DFT results

According to rigid-ion Morse (force field), tetragonal Ca4ZnO5 (I4, No. 79) (+5.4% shear deformation between [001] and [110]) has a strain energy E_s of 5.915 meV per atom and a shear stress of 2.736 GPa.

At the PBEsol level, 2H-silver aluminum oxide (+2% [0001] uniaxial strain) shows a strain energy E_s of 5.972 meV per atom and a uniaxial stress (tension positive) of 8.860 GPa.

According to GFN1-xTB (tight binding), BN (F-43m) (+1.5% shear strain between [110] and [001]) has a strain energy E_s of 1.787 meV per atom and a shear stress of 6.504 GPa.

According to MACE-MPA-0 (machine-learned potential), tetragonal MgMnNi4Au2N2 (I4/mmm, No. 139) ((100)-plane biaxial strain: -1%) (remark: not the ground state) has a strain energy E_s of 1.954 meV per atom and a mean in-plane normal stress in the tension-positive convention of -2.646 GPa.

At the PBEsol level, wurtzite magnesium telluride (P63mc, No. 186) (+4.5% shear deformation between [11-20] and [0001]) shows a strain energy E_s of 2.072 meV per atom and a shear stress of 0.442 GPa.

According to SOGGA, cubic HgTe (mercuric telluride) (F-43m, No. 216) ((001)-plane biaxial strain: -2.4%) has a strain energy E_s of 4.897 meV per atom and a mean in-plane normal stress in the tension-positive convention of -0.986 GPa.

At the r2SCAN level, rhombohedral BaPdCuGa (R3m, No. 160) ((0001)-plane biaxial strain: -1.5%) (remark: doubtful) shows a strain energy E_s of 5.573 meV per atom.

According to GFN1-xTB (tight binding), tungstenite (tungsten disulphide) (P63/mmc, No. 194) ((0001)-plane biaxial strain: +2%) (remark: doubtful: it relaxed to a cell whose proportions differ from the given one's by over 8%) has a strain energy E_s of 9.774 meV per atom and a mean in-plane normal stress in the tension-positive convention of 4.455 GPa.

According to MACE-MPA-0 (machine-learned potential), orthorhombic Ti4Ta4SiGe3 (Amm2, No. 38) ((100)-plane biaxial strain: -1.2%) has a strain energy E_s of 5.785 meV per atom and a mean in-plane normal stress in the tension-positive convention of -4.619 GPa.

According to PET-MAD-S 1.6 (machine-learned potential), orthorhombic Li2HgSiSe2Te2 (Fmm2, No. 42) (+3.6% shear deformation between [010] and [100]) has a strain energy E_s of 0.988 meV per atom and a shear stress of 0.337 GPa.

At the PET-OMAD-S (machine-learned potential) level, RbTaF3 (Pm-3m) (-1.5% biaxial strain in the (001) plane) shows a strain energy E_s of 3.463 meV per atom and a mean in-plane normal stress in the tension-positive convention of -2.543 GPa.

At the PET-OMAD-S+D3(BJ) (machine-learned potential) level, RuIn3 (P42/mnm) (+2% biaxial strain in the (110) plane) shows a strain energy E_s of 9.576 meV per atom and a mean in-plane normal stress in the tension-positive convention of 3.503 GPa.